Calculations on AgTlInAlF6 [F-43m] with DFT-LDA yield an E$_{f}$ of -2.54 eV atom⁻¹.
Calculations on Pt2AuZn3 [P4/mmm] (at 3 GPa) with MACE-MPA-0 (machine-learned potential) yield a frequency of the lowest Γ-point optical mode (negative values denote imaginary frequencies) of 48.63 1/cm.
Calculations on monoclinic HfTaPt$_{10}$ [C2/m] ((001)-plane biaxial strain: -2%) with r2SCAN meta-GGA yield an electronic density of states near the Fermi level (within about 0.4 eV) of 0.691 states/eV per atom and a mean biaxial stress (tension positive) of -6.484 GPa.
With DFT (PBEsol), we obtain for Ti4Si3Pd [P4/mmm] a volume of 14.2 Å³/atom.
With TM, we obtain for orthorhombic NbAsS [Immm] an electronic density of states near the Fermi level (within about 0.2 eV) of 0.779 states/eV per atom.
With r2SCAN meta-GGA, we obtain for tetragonal Ta$_{3}$Cr [P4/mmm] a theoretical density of 15.01 g/cm³, a mean nearest-neighbor separation of 2.775 Å, a unit-cell parameter a of 4.519 Å, a c of 3.223 Å and a mean Cr-site bond distance (CN = 8) of 2.775 Å.
Calculations on rhombohedral V$_{3}$Mo$_{3}$Ge$_{2}$ [R32] with r2SCAN meta-GGA yield a volume of 14.1 Å³/atom.
Calculations on tetragonal BeCd$_{4}$S$_{5}$ [I-4] (P = 0.5 GPa) with HISS+SOC yield a calculated direct band gap of 3.072 eV.
With DFT-LDA, we obtain for orthorhombic Zr$_{2}$Ni$_{2}$Ga [Cmmm] (fixed Ti$_{2}$Ni$_{2}$Ga cell) an electronic density of states near the Fermi level (within about 0.2 eV) of 0.684 states/eV per atom.
Calculations on hexagonal SrMg$_{3}$Cu$_{2}$ [P6/mmm] with HSE12 yield an electronic density of states near the Fermi level (within about 0.2 eV) of 0.477 states/eV per atom.
Calculations on hexagonal Ti$_{6}$TaAlC$_{4}$ [P-6m2] with r2SCAN meta-GGA yield a volume of 12.8 Å³/atom.
With r2SCAN meta-GGA, we obtain for TiHfCN [Pmm2] a theoretical density of 9.212 g/cm³, a mean nearest-neighbor separation of 2.241 Å, a unit-cell parameter a of 2.786 Å, a b-axis lattice constant of 3.082 Å, a c of 5.299 Å and a mean Hf-site bond distance (CN = 6) of 2.276 Å.
With GAM, we obtain for La2PdCu [P4/mmm] an electronic density of states near the Fermi level (within about 0.2 eV) of 1.253 states/eV per atom, a Fermi-surface average of v$_{F}$ of 3.049 10⁵ m/s, an intraband plasma frequency ω$_{p}$ (isotropic average) of 3.913 eV, a bare in-plane plasma frequency ω$_{p}$,ab of 4.039 eV, an unscreened plasma frequency along c of 3.648 eV and a ρ × λ (directional average) of 12.03 10⁻¹⁶ Ω m².
Calculations on tetragonal AgGa$_{2}$Ge [P4/mmm] with OFR2 (remark: doubtful: it relaxed to a cell whose proportions differ from the given one's by over 8%) yield a volume of 17.6 Å³/atom.
With mBEEF, we obtain for hexagonal MgCu$_{5}$ [P6/mmm] an electronic density of states near the Fermi level (within about 0.2 eV) of 0.312 states/eV per atom.
With DFT (PBEsol), we obtain for trigonal AlSbO$_{4}$ (aluminum antimonate) [P3$_{1}$21] (fixed AlAsO$_{4}$ cell) a relative permittivity ε$_{r}$ (electronic contribution, averaged over directions) of 3.301, a static refractive index n(0) averaged over directions of 1.817 and a n$_{e}$ − n$_{o}$ of 0.017.
Calculations on Hg6SSe5 [P3m1] with DFT (PBEsol) (remark: without LO-TO splitting) yield a highest optical phonon frequency at Γ of 245 1/cm.
Calculations on orthorhombic Mg$_{4}$NiRh [Cmmm] ((010)-plane biaxial strain: -3%) with HISS yield an electronic density of states near the Fermi level (within about 0.2 eV) of 0.221 states/eV per atom, an energy difference ΔE with respect to the unstrained lattice of 13.30 meV/atom and a mean biaxial stress (tension positive) of -4.574 GPa.
With PET-OMAD-S (machine-learned potential), we obtain for Sn3PbSi2 [Imm2] a volume of 30.3 Å³/atom.
Calculations on monoclinic TeBr$_{3}$ [Cm] with HSE06+D3 yield a unit-cell parameter a of 6.999 Å, a b-axis lattice constant of 12.06 Å, a c of 7.377 Å, a theoretical density of 4.147 g/cm³, a mean nearest-neighbor separation of 2.616 Å and a lattice angle β of the conventional cell of 109.1 degrees.
Calculations on trigonal BaLaAg$_{2}$Zn$_{2}$ [P-3m1] with DFT (PBEsol) yield a frequency of the lowest Γ-point optical mode (negative values denote imaginary frequencies) of 56.71 1/cm, a phonon contribution to the basal-plane electrical resistivity at 300 K of 27.77 μΩ·cm, a phonon-induced electrical resistivity in the c direction at 300 K of 98.36 μΩ·cm, an electron-phonon coupling constant λ of 0.525 and an electronic mean free path at T = 300 K of 4.937 nm.
With PET-MAD-S 1.6 (machine-learned potential), we obtain for hexagonal ordered Mo$_{0.75}$W$_{0.25}$Te$_{2}$ [P-6m2] (remark: doubtful: it includes the strain energy of another functional's geometry) an E$_{f}$ of -0.24 eV atom⁻¹.
With rVV10, we obtain for trigonal ordered Zn$_{0.5}$Cd$_{0.5}$Te [P3m1] a calculated bandgap energy of 0.00 eV.
Calculations on Ga2HgPdLa [I-4m2] with SevenNet-l3i5 (machine-learned potential) yield a compression modulus of 82 GPa.
With HSE06 hybrid DFT, we obtain for monoclinic Cu$_{3}$AlNi$_{2}$O$_{6}$ [C2/m] a net spin moment of 0.17 Bohr magnetons per atom.
With optB88-vdW, we obtain for tetragonal zircon BiVO4 [I41/amd] an E$_{f}$ of -2.20 eV atom⁻¹.
Calculations on Pt2AsTe [P-6m2] with AM05 yield an electronic density of states near the Fermi level (within about 0.2 eV) of 0.636 states/eV per atom and a Fermi-surface average of v$_{F}$ of 5.275 10⁵ m/s.
With r2SCAN meta-GGA, we obtain for cubic Cs$_{2}$Te (cesium telluride) [Fm-3m] (remark: without LO-TO splitting) a highest optical phonon frequency at Γ of 73 1/cm.
Calculations on ThCr2Si2-type LaNi$_{2}$As$_{2}$ ((001)-plane biaxial strain: +0.75%) with PBEsol+DMFT yield a largest screened d-shell local moment in the paramagnetic phase of 0.036 μB, an instantaneous d-shell moment (maximum over sites) of 0.974 μB and a quasiparticle mass renormalization of 1.204.
With MACE-MPA-0 (machine-learned potential), we obtain for monoclinic Pd$_{3}$Al$_{2}$GaO$_{6}$ [C2/m] a compression modulus of 104 GPa.
With r2SCAN meta-GGA, we obtain for In3GaSbAs3 [Amm2] a volume of 28.6 Å³/atom.
With PET-OMAD-S (machine-learned potential), we obtain for rhombohedral Cd$_{3}$BeSeTe$_{3}$ [R3m] (remark: without LO-TO splitting) a highest optical phonon frequency at Γ of 509 1/cm.